DFT results

formula, space group, system, functional, Curie-Weiss temperature by linear response [K]
MnNi3N, Pm-3m, transition: Curie, PBE linear response, 166
orthorhombic strontium copper cobalt oxide Sr2CuCoO4, Pmmm, -, r2SCAN linear response, -185